First-principles data

crystal & symmetry & functional & Re(ε) at 633 nm & dielectric loss factor ε″ at 633 nm wavelength \\
\hline
Pd4ScCa3 & P4/mmm & r2SCAN & -9.6 & 7.8 \\
Zn2Au3Mn & P4/mmm & r2SCAN & -12 & 9.4 \\
In8RhHo2 & P4/mmm & r2SCAN & -5.8 & 27 \\
CuRhBa & P-6m2 & r2SCAN & 2.2 & 16 \\
ScPdZn2 & Cmcm & r2SCAN & -4.7 & 17 \\
Bi3Sn2In2 & Cmmm & r2SCAN+rVV10 & -32 & 17 \\
SnNiCoTi & F-43m & r2SCAN & 9.0 & 12 \\
AuCu6Ni2 & R-3m & r2SCAN & -11 & 22 \\